LDA gives a 2D sheet of alpha-SnO (space group #129) (5 layers) a valence band maximum below the vacuum level of 4.45 eV. Measurements on SnO (P4/nmm) find an ionisation energy of 4.65 eV (film, p-type, measured in air, photoelectron spectroscopy in air).
PBE predicts that a 2D sheet of BiSb3Se3STe2 (remark: doubtful) has a valence band maximum below the vacuum level of 5.74 eV.
PBEsol predicts that the (11-20) surface of wurtzite AlN (space group P63mc) (9.4 Å film) has a valence band maximum below the vacuum level of 5.90 eV. When AlN (P63mc) is measured, the ionisation energy is 9.5 eV (air-exposed epitaxial film, unchanged after sputter and anneal, synchrotron ARUPS).
HSE06@PBE predicts that a 2D sheet of ordered BiSbSe1.5Te1.5 has a valence band maximum below the vacuum level of 5.49 eV.